Within r²SCAN, the oxygen–oxygen complex (O_C–O_C) in diamond (carbon) (charge +1, Cs symmetry, atom: the defect's O with the shorter distance to its nearest C, with 2 C as neighbours) is found to have a bond angle C-O-C of 125 degrees.